First-principles data

Q: What does DFT-HSE06 give for Cr2(SO4)3 in R-3?
A: The high-frequency dielectric constant ε<sub>∞</sub> is 2.92, the refractive index is 1.71, the birefringence Δn is 0.001, the below-gap reflectance is 0.069 and the electronic polarisability is 19.7 Å³ per formula unit.

Q: What does DFT-HSE06 give for CaSbO3 in R3?
A: The high-frequency dielectric constant ε<sub>∞</sub> is 4.10, the refractive index is 2.02, the birefringence Δn is 0.187, the below-gap reflectance is 0.115 and the electronic polarisability is 8.45 Å³ per formula unit.

In the lab, As2Se5 (amorphous, glass) shows a refractive index of 2.653 (at 5000 nm).
Q: What does DFT-HSE06 give for As<sub>2</sub>Se<sub>5</sub> in #43?
A: The high-frequency dielectric constant ε<sub>∞</sub> is 5.98, the refractive index is 2.45, the birefringence Δn is 0.211, the below-gap reflectance is 0.176 and the electronic polarisability is 31.9 Å³ per formula unit.

Q: What does DFT-HSE06 give for CsMgCl<sub>3</sub> in #194?
A: The high-frequency dielectric constant ε<sub>∞</sub> is 2.67, the refractive index is 1.63, the birefringence Δn is 0.009, the below-gap reflectance is 0.058 and the electronic polarisability is 11.7 Å³ per formula unit.

Task: estimate the DFT-r2SCAN result for TiTaSbO<sub>6</sub> in #2.
Answer: high-frequency dielectric constant ε<sub>∞</sub> 5.65, ionic dielectric constant 36.1, refractive index 2.38, birefringence Δn 0.140, below-gap reflectance 0.166 and electronic polarisability 16.0 Å³ per formula unit

Q: What does r2SCAN and PBEsol+U give for defect chalcopyrite MnGa<sub>2</sub>Se<sub>4</sub>?
A: The high-frequency dielectric constant ε<sub>∞</sub> is 7.16, the ionic dielectric constant is 2.88, the refractive index is 2.68, the birefringence Δn is 0.051, the below-gap reflectance is 0.208 and the electronic polarisability is 28.3 Å³ per formula unit.

Task: estimate the r2SCAN and HSE06 result for Ba<sub>2</sub>Ru<sub>3</sub>O<sub>8</sub> in #12.
Answer: high-frequency dielectric constant ε<sub>∞</sub> 5.39, ionic dielectric constant 7.98, refractive index 2.32, birefringence Δn 0.580, below-gap reflectance 0.158 and electronic polarisability 27.6 Å³ per formula unit

Q: What does r2SCAN+U and HSE06 give for mullite-type LaMn<sub>2</sub>O<sub>5</sub>?
A: The high-frequency dielectric constant ε<sub>∞</sub> is 5.24, the ionic dielectric constant is 9.44, the refractive index is 2.29, the birefringence Δn is 0.299, the below-gap reflectance is 0.154 and the electronic polarisability is 13.5 Å³ per formula unit.

Q: What does r2SCAN and r2SCAN+rVV10 give for Sr<sub>4</sub>Se<sub>3</sub>S in #123?
A: The high-frequency dielectric constant ε<sub>∞</sub> is 4.61, the ionic dielectric constant is 5.76, the refractive index is 2.15, the birefringence Δn is 0.001, the below-gap reflectance is 0.133 and the electronic polarisability is 30.9 Å³ per formula unit.

Task: estimate the DFT-HSE06 result for Ba<sub>2</sub>NiTe<sub>3</sub>O<sub>12</sub> in #166.
Answer: high-frequency dielectric constant ε<sub>∞</sub> 3.61, refractive index 1.90, birefringence Δn 0.011, below-gap reflectance 0.096 and electronic polarisability 28.8 Å³ per formula unit

Q: What does r2SCAN and HSE06 give for Ca<sub>3</sub>Fe<sub>2</sub>N<sub>4</sub> in #44?
A: The high-frequency dielectric constant ε<sub>∞</sub> is 5.75, the ionic dielectric constant is 7.31, the refractive index is 2.40, the birefringence Δn is 0.641, the below-gap reflectance is 0.169 and the electronic polarisability is 21.4 Å³ per formula unit.

Q: What does DFT-HSE06 give for BaScBS<sub>4</sub> in #11?
A: The high-frequency dielectric constant ε<sub>∞</sub> is 5.59, the refractive index is 2.37, the birefringence Δn is 0.132, the below-gap reflectance is 0.165 and the electronic polarisability is 21.3 Å³ per formula unit.

Q: What does DFT-r2SCAN give for BaScO<sub>2</sub>F in #123?
A: The high-frequency dielectric constant ε<sub>∞</sub> is 3.87, the ionic dielectric constant is 56.7, the refractive index is 1.97, the birefringence Δn is 0.116, the below-gap reflectance is 0.106 and the electronic polarisability is 8.41 Å³ per formula unit.

Q: What does DFT-HSE06 give for Ba<sub>3</sub>SrO<sub>4</sub> in #65?
A: The high-frequency dielectric constant ε<sub>∞</sub> is 3.61, the refractive index is 1.90, the birefringence Δn is 0.001, the below-gap reflectance is 0.096 and the electronic polarisability is 18.0 Å³ per formula unit.

Q: What does DFT-r2SCAN give for Ga<sub>2</sub>GeS in #122?
A: The high-frequency dielectric constant ε<sub>∞</sub> is 11.1, the ionic dielectric constant is 4.17, the refractive index is 3.33, the birefringence Δn is 0.153, the below-gap reflectance is 0.290 and the electronic polarisability is 16.2 Å³ per formula unit.

Task: estimate the r2SCAN and r2SCAN+rVV10 result for KYTe<sub>2</sub> in #166.
Answer: high-frequency dielectric constant ε<sub>∞</sub> 5.90, ionic dielectric constant 5.46, refractive index 2.43, birefringence Δn 0.379, below-gap reflectance 0.174 and electronic polarisability 20.7 Å³ per formula unit

In experiments on BaTiSi3O9 (P-6c2), the refractive index is 1.77 (benitoite, mean of principal indices) and the size of the birefringence is 0.047 (benitoite, natural mineral).
Q: What does DFT-HSE06 give for benitoite-type BaTiSi<sub>3</sub>O<sub>9</sub>?
A: The high-frequency dielectric constant ε<sub>∞</sub> is 2.99, the refractive index is 1.73, the birefringence Δn is 0.030, the below-gap reflectance is 0.071 and the electronic polarisability is 17.9 Å³ per formula unit.

Task: estimate the DFT-HSE06 result for pseudobrookite-type Ga<sub>2</sub>TiO<sub>5</sub>.
Answer: high-frequency dielectric constant ε<sub>∞</sub> 4.08, refractive index 2.02, birefringence Δn 0.074, below-gap reflectance 0.114 and electronic polarisability 10.7 Å³ per formula unit

As measured, Ca4YO(BO3)3 (Cm) has a size of the birefringence of 0.041 (single crystal, at 1064 nm). As measured, Ca4YO(BO3)3 (Cm) has a refractive index of 1.6844 (single crystal, at 1061 nm, least principal value, Nd-doped).
Q: What does DFT-r2SCAN give for Ca4YO(BO3)3 in Cm?
A: The high-frequency dielectric constant ε<sub>∞</sub> is 3.02, the ionic dielectric constant is 7.14, the refractive index is 1.74, the birefringence Δn is 0.037, the below-gap reflectance is 0.073 and the electronic polarisability is 21.4 Å³ per formula unit.

Q: What does r2SCAN and r2SCAN+rVV10 give for AsOF in #4?
A: The high-frequency dielectric constant ε<sub>∞</sub> is 2.88, the ionic dielectric constant is 2.27, the refractive index is 1.70, the birefringence Δn is 0.156, the below-gap reflectance is 0.067 and the electronic polarisability is 4.40 Å³ per formula unit.

Task: estimate the r2SCAN and r2SCAN+rVV10 result for C<sub>16</sub>H<sub>14</sub>K<sub>2</sub>N<sub>6</sub>O<sub>5</sub> in #5.
Answer: high-frequency dielectric constant ε<sub>∞</sub> 2.68, ionic dielectric constant 1.12, refractive index 1.64, birefringence Δn 0.136, below-gap reflectance 0.058 and electronic polarisability 38.0 Å³ per formula unit

Q: What does DFT-HSE06 give for Sr<sub>3</sub>TaAs<sub>3</sub>O in #62?
A: The high-frequency dielectric constant ε<sub>∞</sub> is 6.49, the refractive index is 2.55, the birefringence Δn is 0.350, the below-gap reflectance is 0.190 and the electronic polarisability is 34.1 Å³ per formula unit.

Q: What does DFT-HSE06 give for CsKNa<sub>2</sub>Li<sub>12</sub>Si<sub>4</sub>O<sub>16</sub> in #87?
A: The high-frequency dielectric constant ε<sub>∞</sub> is 2.57, the refractive index is 1.60, the birefringence Δn is 0.008, the below-gap reflectance is 0.054 and the electronic polarisability is 31.6 Å³ per formula unit.

Q: What does DFT-r2SCAN give for Sm3WO6(BO3) in P63?
A: The high-frequency dielectric constant ε<sub>∞</sub> is 4.15, the ionic dielectric constant is 10.4, the refractive index is 2.04, the birefringence Δn is 0.023, the below-gap reflectance is 0.117 and the electronic polarisability is 21.4 Å³ per formula unit.